First-principles data

isolated neutral Cu–Mo diatomic system, lowest electronic state found, classical scattering by the repulsive part of the potential, by centre-of-mass energy by scalar-relativistic r2SCAN (remark: not checked against measurements) → MTCS at 100 eV 3.90 Å², MTCS at 300 eV 2.45 Å², MTCS at 1000 eV 1.38 Å², MTCS at 3000 eV 0.750 Å²
isolated neutral B–Nb diatomic system, lowest electronic state found, classical scattering by the repulsive part of the potential, by centre-of-mass energy by scalar-relativistic PBE0 (remark: not checked against measurements) → MTCS at 100 eV 2.35 Å², MTCS at 300 eV 1.34 Å², MTCS at 1000 eV 0.605 Å², MTCS at 3000 eV 0.256 Å²
isolated neutral He–Ca diatomic system, lowest electronic state found, classical scattering by the repulsive part of the potential, by centre-of-mass energy by scalar-relativistic Hartree-Fock (remark: not checked against measurements) → MTCS at 100 eV 1.34 Å², MTCS at 300 eV 0.590 Å², MTCS at 1000 eV 0.208 Å², MTCS at 3000 eV 0.0621 Å²
isolated neutral H–Se diatomic system, lowest electronic state found, classical scattering by the repulsive part of the potential, by centre-of-mass energy by scalar-relativistic LDA (remark: not checked against measurements) → MTCS at 100 eV 0.901 Å², MTCS at 300 eV 0.393 Å², MTCS at 1000 eV 0.138 Å², MTCS at 3000 eV 0.0438 Å²
an isolated pair of neutral Ca and Mn atoms, lowest electronic state found, classical scattering by the repulsive part of the potential, by centre-of-mass energy by scalar-relativistic LDA (remark: not checked against measurements) → MTCS at 100 eV 2.99 Å², MTCS at 300 eV 1.80 Å², MTCS at 1000 eV 0.967 Å², MTCS at 3000 eV 0.463 Å²
isolated neutral Fe–Kr diatomic system, lowest electronic state found, classical scattering by the repulsive part of the potential, by centre-of-mass energy by scalar-relativistic CCSD(T) (remark: not checked against measurements; less sure, as one determinant describes the pair poorly) → MTCS at 100 eV 3.86 Å², MTCS at 300 eV 2.38 Å², MTCS at 1000 eV 1.29 Å², MTCS at 3000 eV 0.650 Å²
an isolated pair of neutral Zr and Au atoms, lowest electronic state found, classical scattering by the repulsive part of the potential, by centre-of-mass energy by scalar-relativistic MP2 (remark: not checked against measurements) → MTCS at 100 eV 5.14 Å², MTCS at 300 eV 3.40 Å²
an isolated pair of neutral Mn and Se atoms, lowest electronic state found, classical scattering by the repulsive part of the potential, by centre-of-mass energy by scalar-relativistic CCSD(T) (remark: not checked against measurements; less sure, as one determinant describes the pair poorly) → MTCS at 100 eV 3.79 Å², MTCS at 300 eV 2.35 Å², MTCS at 1000 eV 1.22 Å²